Relaxed structures from a DFT study of the reaction H2O(g) → OH* + H* (dissociative adsorption; OH goes to the Ga atom and H to the P atom) at the two atoms of one dimer (bare Ga and bare P) on clean GaP(001)-2×4 with mixed dimers

They can include metastable forms, forms that only their symmetry keeps from distorting, and reference structures, such as a clean host or a free molecule. Many lattices were held, and may come from another functional. Learned potentials proposed many of the starting structures, and made any amorphous part.

A slab (50 Ga, 26 H, 1 O and 50 P atoms), relaxed in r2SCAN+rVV10 with the first 56 atoms held:
127
Lattice="15.3776 0 0 0 15.3776 0 0 0 25" pbc="T T F"
H 0.835 0 6
H 3.01 0 6
H 6.854 0 6
H 8.524 0 6
H 10.698 0 6
H 14.543 0 6
H 3.01 3.844 6
H 4.679 3.844 6
H 6.854 3.844 6
H 10.698 3.844 6
H 12.368 3.844 6
H 14.543 3.844 6
H 0.835 7.689 6
H 3.01 7.689 6
H 6.854 7.689 6
H 8.524 7.689 6
H 10.698 7.689 6
H 14.543 7.689 6
H 3.01 11.533 6
H 4.679 11.533 6
H 6.854 11.533 6
H 10.698 11.533 6
H 12.368 11.533 6
H 14.543 11.533 6
P 1.922 0 6.929
P 5.767 0 6.929
P 9.611 0 6.929
P 13.455 0 6.929
P 1.922 3.844 6.929
P 5.767 3.844 6.929
P 9.611 3.844 6.929
P 13.455 3.844 6.929
P 1.922 7.689 6.929
P 5.767 7.689 6.929
P 9.611 7.689 6.929
P 13.455 7.689 6.929
P 1.922 11.533 6.929
P 5.767 11.533 6.929
P 9.611 11.533 6.929
P 13.455 11.533 6.929
Ga 1.922 1.922 8.288
Ga 5.767 1.922 8.288
Ga 9.611 1.922 8.288
Ga 13.455 1.922 8.288
Ga 1.922 5.767 8.288
Ga 5.767 5.767 8.288
Ga 9.611 5.767 8.288
Ga 13.455 5.767 8.288
Ga 1.922 9.611 8.288
Ga 5.767 9.611 8.288
Ga 9.611 9.611 8.288
Ga 13.455 9.611 8.288
Ga 1.922 13.455 8.288
Ga 5.767 13.455 8.288
Ga 9.611 13.455 8.288
Ga 13.455 13.455 8.288
P 3.85 1.91 9.618
P 11.561 1.91 9.618
P 7.705 1.972 9.626
P 7.705 5.719 9.6
P 3.85 5.773 9.624
P 11.561 5.778 9.625
P 3.85 9.599 9.618
P 11.562 9.599 9.618
P 7.705 9.66 9.629
P 7.704 13.406 9.602
P 3.851 13.46 9.627
P 11.561 13.466 9.627
P 0.021 1.959 9.729
P 0.021 5.74 9.738
P 0.021 9.647 9.729
P 0.02 13.427 9.739
Ga 7.739 7.673 10.89
Ga 7.739 15.365 10.883
Ga 3.909 0.002 10.951
Ga 11.663 0.006 10.957
Ga 3.913 3.834 10.987
Ga 11.532 3.836 10.983
Ga 7.767 3.864 11.026
Ga 3.911 7.692 10.951
Ga 11.658 7.695 10.956
Ga 3.916 11.522 10.99
Ga 11.529 11.525 10.984
Ga 7.765 11.552 11.03
Ga 0.044 0.011 11.118
Ga 0.046 7.701 11.122
Ga 0.081 3.844 11.193
Ga 0.079 11.532 11.194
P 5.836 7.639 12.226
P 9.684 7.642 12.185
P 5.839 15.333 12.226
P 9.681 15.336 12.185
P 5.856 3.882 12.364
P 9.634 3.884 12.4
P 5.856 11.563 12.375
P 9.631 11.565 12.407
P 2.059 0.036 12.505
P 13.399 3.819 12.522
P 2.063 7.714 12.505
P 13.396 11.506 12.525
P 13.459 0.035 12.557
P 2.088 3.822 12.571
P 13.459 7.718 12.552
P 2.087 11.507 12.573
Ga 3.143 5.793 13.413
Ga 12.371 5.784 13.412
Ga 3.113 13.487 13.407
Ga 12.381 13.475 13.408
Ga 3.251 1.9 13.528
Ga 12.244 1.911 13.533
Ga 3.251 9.578 13.525
Ga 12.245 9.589 13.525
Ga 9.56 1.842 13.6
Ga 5.933 1.858 13.605
Ga 5.932 9.533 13.607
Ga 9.568 9.519 13.602
Ga 5.667 5.823 13.802
Ga 9.851 5.843 13.796
Ga 5.622 13.508 13.806
Ga 9.87 13.528 13.795
Ga 7.745 14.487 14.723
Ga 7.769 6.726 14.862
P 7.749 1.455 15.108
P 7.753 9.118 15.094
O 7.702 6.493 17.055
H 6.905 6.011 17.311
H 7.55 7.423 17.291

A slab (50 Ga, 26 H, 1 O and 50 P atoms), relaxed in r2SCAN+rVV10 with the first 56 atoms held:
127
Lattice="15.3776 0 0 0 15.3776 0 0 0 25" pbc="T T F"
H 0.835 0 6
H 3.01 0 6
H 6.854 0 6
H 8.524 0 6
H 10.698 0 6
H 14.543 0 6
H 3.01 3.844 6
H 4.679 3.844 6
H 6.854 3.844 6
H 10.698 3.844 6
H 12.368 3.844 6
H 14.543 3.844 6
H 0.835 7.689 6
H 3.01 7.689 6
H 6.854 7.689 6
H 8.524 7.689 6
H 10.698 7.689 6
H 14.543 7.689 6
H 3.01 11.533 6
H 4.679 11.533 6
H 6.854 11.533 6
H 10.698 11.533 6
H 12.368 11.533 6
H 14.543 11.533 6
P 1.922 0 6.929
P 5.767 0 6.929
P 9.611 0 6.929
P 13.455 0 6.929
P 1.922 3.844 6.929
P 5.767 3.844 6.929
P 9.611 3.844 6.929
P 13.455 3.844 6.929
P 1.922 7.689 6.929
P 5.767 7.689 6.929
P 9.611 7.689 6.929
P 13.455 7.689 6.929
P 1.922 11.533 6.929
P 5.767 11.533 6.929
P 9.611 11.533 6.929
P 13.455 11.533 6.929
Ga 1.922 1.922 8.288
Ga 5.767 1.922 8.288
Ga 9.611 1.922 8.288
Ga 13.455 1.922 8.288
Ga 1.922 5.767 8.288
Ga 5.767 5.767 8.288
Ga 9.611 5.767 8.288
Ga 13.455 5.767 8.288
Ga 1.922 9.611 8.288
Ga 5.767 9.611 8.288
Ga 9.611 9.611 8.288
Ga 13.455 9.611 8.288
Ga 1.922 13.455 8.288
Ga 5.767 13.455 8.288
Ga 9.611 13.455 8.288
Ga 13.455 13.455 8.288
P 3.849 1.913 9.618
P 11.561 1.911 9.617
P 7.705 1.97 9.623
P 7.705 5.72 9.6
P 3.851 5.776 9.626
P 11.56 5.778 9.626
P 3.851 9.597 9.624
P 11.56 9.596 9.624
P 7.705 9.657 9.628
P 7.705 13.404 9.602
P 3.849 13.466 9.624
P 11.563 13.47 9.625
P 0.021 1.96 9.728
P 0.02 5.739 9.74
P 0.02 9.646 9.729
P 0.02 13.428 9.739
Ga 7.737 7.674 10.891
Ga 7.739 15.364 10.882
Ga 3.908 0.006 10.952
Ga 11.664 0.009 10.958
Ga 3.91 3.838 10.989
Ga 11.534 3.838 10.985
Ga 7.766 3.861 11.023
Ga 3.92 7.688 10.961
Ga 11.646 7.688 10.964
Ga 3.916 11.531 10.982
Ga 7.765 11.547 11.026
Ga 11.528 11.532 10.977
Ga 0.044 0.013 11.118
Ga 0.045 7.701 11.121
Ga 0.08 3.842 11.199
Ga 0.079 11.531 11.187
P 5.848 7.624 12.24
P 9.67 7.627 12.199
P 5.839 15.337 12.224
P 9.681 15.34 12.183
P 5.855 3.884 12.358
P 9.634 3.888 12.394
P 5.854 11.581 12.366
P 9.633 11.582 12.399
P 2.058 0.039 12.505
P 13.396 3.825 12.524
P 2.061 7.69 12.509
P 13.402 11.521 12.524
P 13.46 0.039 12.557
P 2.089 3.831 12.572
P 13.458 7.692 12.556
P 2.082 11.523 12.572
Ga 12.325 5.768 13.445
Ga 3.117 13.504 13.417
Ga 12.379 13.491 13.417
Ga 3.25 1.911 13.523
Ga 12.243 1.919 13.531
Ga 3.183 5.78 13.454
Ga 3.175 9.574 13.481
Ga 12.319 9.585 13.482
Ga 5.929 1.866 13.601
Ga 9.559 1.851 13.594
Ga 5.777 9.548 13.574
Ga 9.717 9.534 13.567
Ga 5.737 5.811 13.838
Ga 9.781 5.836 13.833
Ga 5.627 13.521 13.807
Ga 9.869 13.54 13.798
Ga 7.748 14.509 14.729
P 7.749 8.971 14.862
P 7.749 1.471 15.104
Ga 7.763 6.486 15.204
H 7.769 9.628 16.114
O 7.764 6.435 17.025
H 7.736 5.531 17.351

A slab (50 Ga, 26 H, 1 O and 50 P atoms), relaxed in r2SCAN+rVV10 with the first 56 atoms held:
127
Lattice="15.3776 0 0 0 15.3776 0 0 0 25" pbc="T T F"
H 0.835 0 6
H 3.01 0 6
H 6.854 0 6
H 8.524 0 6
H 10.698 0 6
H 14.543 0 6
H 3.01 3.844 6
H 4.679 3.844 6
H 6.854 3.844 6
H 10.698 3.844 6
H 12.368 3.844 6
H 14.543 3.844 6
H 0.835 7.689 6
H 3.01 7.689 6
H 6.854 7.689 6
H 8.524 7.689 6
H 10.698 7.689 6
H 14.543 7.689 6
H 3.01 11.533 6
H 4.679 11.533 6
H 6.854 11.533 6
H 10.698 11.533 6
H 12.368 11.533 6
H 14.543 11.533 6
P 1.922 0 6.929
P 5.767 0 6.929
P 9.611 0 6.929
P 13.455 0 6.929
P 1.922 3.844 6.929
P 5.767 3.844 6.929
P 9.611 3.844 6.929
P 13.455 3.844 6.929
P 1.922 7.689 6.929
P 5.767 7.689 6.929
P 9.611 7.689 6.929
P 13.455 7.689 6.929
P 1.922 11.533 6.929
P 5.767 11.533 6.929
P 9.611 11.533 6.929
P 13.455 11.533 6.929
Ga 1.922 1.922 8.288
Ga 5.767 1.922 8.288
Ga 9.611 1.922 8.288
Ga 13.455 1.922 8.288
Ga 1.922 5.767 8.288
Ga 5.767 5.767 8.288
Ga 9.611 5.767 8.288
Ga 13.455 5.767 8.288
Ga 1.922 9.611 8.288
Ga 5.767 9.611 8.288
Ga 9.611 9.611 8.288
Ga 13.455 9.611 8.288
Ga 1.922 13.455 8.288
Ga 5.767 13.455 8.288
Ga 9.611 13.455 8.288
Ga 13.455 13.455 8.288
P 3.849 1.914 9.618
P 11.562 1.911 9.618
P 7.706 1.972 9.628
P 7.705 5.716 9.603
P 3.852 5.769 9.63
P 11.56 5.773 9.63
P 3.849 9.6 9.617
P 11.562 9.599 9.618
P 7.706 9.661 9.625
P 7.705 13.41 9.599
P 3.85 13.465 9.625
P 11.562 13.468 9.627
P 0.02 1.958 9.73
P 0.02 5.738 9.739
P 0.02 9.649 9.729
P 0.02 13.428 9.738
Ga 3.91 7.692 10.95
Ga 7.739 7.676 10.881
Ga 7.737 15.364 10.889
Ga 3.903 0.008 10.951
Ga 11.662 0.01 10.958
Ga 3.917 3.83 10.999
Ga 11.528 3.831 10.993
Ga 7.763 3.862 11.033
Ga 11.664 7.693 10.955
Ga 3.91 11.525 10.985
Ga 11.532 11.527 10.982
Ga 7.769 11.553 11.022
Ga 0.039 0.01 11.123
Ga 0.044 7.701 11.116
Ga 0.08 3.843 11.196
Ga 0.08 11.534 11.194
P 5.841 7.643 12.225
P 9.681 7.644 12.182
P 5.831 15.331 12.219
P 9.684 15.33 12.184
P 5.859 3.868 12.385
P 9.627 3.868 12.416
P 5.856 11.569 12.356
P 9.634 11.571 12.398
P 2.059 0.029 12.506
P 13.397 3.814 12.53
P 2.059 7.726 12.503
P 13.398 11.511 12.524
P 13.456 0.033 12.559
P 2.086 3.814 12.579
P 13.46 7.722 12.556
P 2.087 11.514 12.573
Ga 3.109 5.799 13.401
Ga 12.384 5.783 13.407
Ga 3.135 13.488 13.416
Ga 12.367 13.477 13.413
Ga 3.254 1.885 13.542
Ga 3.253 9.591 13.524
Ga 12.25 9.6 13.525
Ga 5.945 1.834 13.622
Ga 9.537 1.819 13.612
Ga 12.238 1.903 13.553
Ga 5.935 9.55 13.597
Ga 9.573 9.529 13.595
Ga 5.618 5.822 13.806
Ga 9.871 5.839 13.793
Ga 5.657 13.511 13.785
Ga 9.84 13.536 13.793
Ga 7.745 6.798 14.727
Ga 7.732 14.416 14.857
P 7.749 1.414 15.134
P 7.754 9.152 15.101
H 7.76 12.706 16.867
O 7.709 13.67 16.937
H 8.51 13.946 17.401

A slab (50 Ga, 26 H, 1 O and 50 P atoms), relaxed in r2SCAN+rVV10 with the first 56 atoms held:
127
Lattice="15.3776 0 0 0 15.3776 0 0 0 25" pbc="T T F"
H 0.835 0 6
H 3.01 0 6
H 6.854 0 6
H 8.524 0 6
H 10.698 0 6
H 14.543 0 6
H 3.01 3.844 6
H 4.679 3.844 6
H 6.854 3.844 6
H 10.698 3.844 6
H 12.368 3.844 6
H 14.543 3.844 6
H 0.835 7.689 6
H 3.01 7.689 6
H 6.854 7.689 6
H 8.524 7.689 6
H 10.698 7.689 6
H 14.543 7.689 6
H 3.01 11.533 6
H 4.679 11.533 6
H 6.854 11.533 6
H 10.698 11.533 6
H 12.368 11.533 6
H 14.543 11.533 6
P 1.922 0 6.929
P 5.767 0 6.929
P 9.611 0 6.929
P 13.455 0 6.929
P 1.922 3.844 6.929
P 5.767 3.844 6.929
P 9.611 3.844 6.929
P 13.455 3.844 6.929
P 1.922 7.689 6.929
P 5.767 7.689 6.929
P 9.611 7.689 6.929
P 13.455 7.689 6.929
P 1.922 11.533 6.929
P 5.767 11.533 6.929
P 9.611 11.533 6.929
P 13.455 11.533 6.929
Ga 1.922 1.922 8.288
Ga 5.767 1.922 8.288
Ga 9.611 1.922 8.288
Ga 13.455 1.922 8.288
Ga 1.922 5.767 8.288
Ga 5.767 5.767 8.288
Ga 9.611 5.767 8.288
Ga 13.455 5.767 8.288
Ga 1.922 9.611 8.288
Ga 5.767 9.611 8.288
Ga 9.611 9.611 8.288
Ga 13.455 9.611 8.288
Ga 1.922 13.455 8.288
Ga 5.767 13.455 8.288
Ga 9.611 13.455 8.288
Ga 13.455 13.455 8.288
P 3.85 1.906 9.617
P 11.561 1.911 9.619
P 7.705 1.975 9.628
P 7.705 5.722 9.601
P 3.851 5.768 9.622
P 11.561 5.78 9.633
P 3.849 9.601 9.618
P 11.563 9.6 9.619
P 7.705 9.664 9.627
P 7.705 13.41 9.601
P 3.85 13.459 9.622
P 11.561 13.465 9.63
P 0.019 1.957 9.728
P 0.019 5.739 9.738
P 0.019 9.649 9.729
P 0.021 13.426 9.74
Ga 3.918 7.689 10.941
Ga 7.728 7.678 10.887
Ga 3.909 15.375 10.949
Ga 7.736 15.366 10.885
Ga 11.661 0.007 10.959
Ga 3.913 3.828 10.984
Ga 11.528 3.835 10.989
Ga 7.762 3.867 11.028
Ga 11.663 7.702 10.964
Ga 3.915 11.525 10.991
Ga 11.53 11.521 10.991
Ga 7.756 11.556 11.03
Ga 0.038 0.01 11.12
Ga 0.034 7.701 11.116
Ga 0.074 3.843 11.191
Ga 0.08 11.532 11.197
P 5.834 7.646 12.226
P 9.677 7.65 12.185
P 5.836 15.327 12.227
P 9.679 15.334 12.187
P 5.851 3.872 12.369
P 9.627 3.878 12.407
P 5.851 11.555 12.368
P 9.626 11.566 12.406
P 2.058 0.03 12.501
P 13.394 3.819 12.529
P 2.065 7.728 12.483
P 13.397 11.501 12.531
P 13.457 0.038 12.56
P 2.081 3.812 12.564
P 13.46 7.733 12.573
P 2.095 11.51 12.567
Ga 3.105 5.795 13.373
Ga 12.374 5.789 13.406
Ga 3.114 13.485 13.416
Ga 12.387 13.473 13.405
Ga 3.249 1.89 13.528
Ga 12.24 1.911 13.549
Ga 5.933 1.848 13.609
Ga 9.551 1.835 13.607
Ga 5.809 9.537 13.634
Ga 9.481 9.525 13.597
Ga 3.174 9.596 13.613
Ga 12.212 9.603 13.569
Ga 5.606 5.815 13.795
Ga 9.854 5.843 13.794
Ga 5.629 13.493 13.797
Ga 9.878 13.525 13.797
Ga 7.717 6.797 14.721
Ga 7.748 14.472 14.723
P 7.745 1.438 15.112
H 1.06 9.017 15.098
P 7.685 9.134 15.106
O 1.849 9.485 15.408
H 2.249 8.914 16.076
